Calculated properties

Calculations on an ultrathin sheet of Se1 Sn1 Te1 Zn1 [P6₃mc] (2 ML) with sX-LDA (remark: doubtful) yield a CBM depth below vacuum of 5.69 eV.